reaction Mo(CH2CHCH2)Cp(CO)2* → Mo(cyclo[CCHCHCHCH])(CH2CHCH2)(CO)2* + H* on Mo(110) precovered with 9.1 CO per nm², 1.75 nm² cell | rev-vdW-DF2 (remark: this method missed its lab check on clean surfaces' barriers; the barrier may be far too high, as the path may not begin at the reactant's lowest pose; any barrier to entering the layer is left out) | saddle-point energy with respect to the gaseous reactant -0.73 eV
reaction Rh(hfac)(CO)2* → Rh(CO)2* + hfac* on Rh(211) precovered with 5.6 Al per nm², 1.78 nm² cell, hfac: hexafluoroacetylacetonate | RPBE//rev-vdW-DF2 (remark: DFT didn't follow the whole path) | saddle-point energy with respect to the gaseous reactant -0.62 eV
AlCl3* dissociation to AlCl2* + Cl* on the Al/Co termination of CoAl(110), Cl-precovered at 6.6 nm⁻², 0.91 nm² cell | rev-vdW-DF2 (remark: this method missed its lab check on clean surfaces' barriers; the saddle has no imaginary mode on a rigid slab; the layer rearranges into a higher form than its reference, and a lower one may exist; any barrier to entering the layer is left out) | saddle-point energy with respect to the gaseous reactant -0.26 eV
reaction Cu(hfac)(cod)* → Cu(cyclo[CCH2CH2CHCHCH2CH2CH])(hfac)* + H* on Al-terminated θ-CuAl2(001), cod: 1,5-cyclooctadiene, hfac: hexafluoroacetylacetonate | r2SCAN+rVV10//rev-vdW-DF2 (remark: the same calculation in rev-vdW-DF2 missed its lab check; a lower path, on which other bonds change too, may exist; it probably has a faster way to split) | saddle-point energy with respect to the gaseous reactant -1.81 eV
reaction Ru(dmpd)2* → Ru(CH3C(CH)CHC(CH2)CH3)(dmpd)* + H* on Ru(0001) precovered with 5.0 O per nm², 1.59 nm² cell, dmpd: 2,4-dimethylpentadienyl | r2SCAN+rVV10//rev-vdW-DF2 (remark: the same calculation in rev-vdW-DF2 missed its lab check on clean surfaces' barriers; any barrier to entering the layer is left out) | saddle-point energy with respect to the gaseous reactant -1.42 eV
elementary step CF3CHO* → CF3CO* + H* on I-covered Ir(111) with 2.9 preadsorbed I atoms per nm², 1.03 nm² cell | optB88-vdW//rev-vdW-DF2 (remark: the same calculation in rev-vdW-DF2 missed its lab check on clean surfaces' barriers; any barrier to entering the layer is left out; only an estimate, as no saddle converged) | saddle-point energy with respect to the gaseous reactant -1.07 eV
SiH3Cl* → SiH3* + Cl* step on Si-terminated NbSi2(10-12) at a N(CH3)2 precoverage of 3.9 nm⁻², 1.53 nm² cell | rev-vdW-DF2 (remark: this method missed its lab check on clean surfaces' barriers; the layer rearranges into a higher form than its reference, and a lower one may exist; any barrier to entering the layer is left out; only an estimate, as no saddle converged) | saddle-point energy with respect to the gaseous reactant -0.11 eV
reaction AlH2(EtCp)* → AlH(EtCp)* + H* on Al-terminated NiAl(100) | rev-vdW-DF2 (remark: this method missed its lab check) | saddle-point energy with respect to the gaseous reactant -2.83 eV
reaction Ti(N(CH3)2)3(Cp)* → Ti(cyclo[CCHCHCHCH])(N(CH3)2)3* + H* on Si-terminated C54-TiSi2(111) | RPBE//rev-vdW-DF2 | saddle-point energy with respect to the gaseous reactant 1.83 eV
the reaction TaF5* → TaF4* + F* on Al-terminated Al3Ta(110) precovered with 3.6 CH3CH(CH2)CH3 per nm², 1.4 nm² cell | r2SCAN+rVV10//rev-vdW-DF2 (remark: the same calculation in rev-vdW-DF2 missed its lab check on clean surfaces' barriers; the layer rearranges into a higher form than its reference, and a lower one may exist; any barrier to entering the layer is left out) | saddle-point energy with respect to the gaseous reactant -1.55 eV
elementary step MoO2Br2* → MoO2Br* + Br* on the Si termination of tetragonal MoSi2(112) at 7.3 nm⁻² H precoverage, 1.24 nm² cell | optB88-vdW//rev-vdW-DF2 (remark: the same calculation in rev-vdW-DF2 missed its lab check on clean surfaces' barriers; the saddle has no imaginary mode on a rigid slab; the surface itself rearranges; the layer rearranges into a higher form than its reference, and a lower one may exist) | saddle-point energy with respect to the gaseous reactant -2.10 eV | coverage-induced shift of the transition-state energy from its clean-surface value, both relative to the gas phase 0.85 eV
reaction Co(iPr-amd)2* → Co(iPr-amd)* + iPr-amd* on Si-terminated CoSi2(111) precovered with 4.0 I per nm², 1.49 nm² cell, iPr-amd: N,N'-diisopropylacetamidinate | RPBE//rev-vdW-DF2 (remark: a lower path may have been missed; any barrier to entering the layer is left out; may be bound too weakly, as this method favours another spin) | saddle-point energy with respect to the gaseous reactant 3.89 eV
SiH3CH3* → SiH2CH3* + H* on F-precovered, Si-terminated TaSi2(10-12) (15.7 F/nm²), 1.53 nm² cell | optB88-vdW//rev-vdW-DF2 (remark: the same calculation in rev-vdW-DF2 missed its lab check on clean surfaces' barriers; the layer has a lower arrangement that the search missed; the surface itself rearranges; counts from the reactant's rearranged layer; the search may have missed a lower arrangement of the layer; may include a further rebuilding of the surface; any barrier to entering the layer is left out) | saddle-point energy with respect to the gaseous reactant 0.19 eV
cleavage of adsorbed SiHCl3 to adsorbed SiCl3 plus adsorbed H on Ru/Si-terminated CsCl-type RuSi(110) precovered to 2.1 tmm per nm², 0.97 nm² cell, tmm: trimethylenemethane | r2SCAN+rVV10//rev-vdW-DF2 (remark: the same calculation in rev-vdW-DF2 missed its lab check on clean surfaces' barriers; a lower path may have been missed; any barrier to entering the layer is left out) | saddle-point energy with respect to the gaseous reactant -0.44 eV